Computed values

We ran PBE on Al6Cu5Rh (space group Pmmm, #47) and found that its volume is 13 Å³ per atom.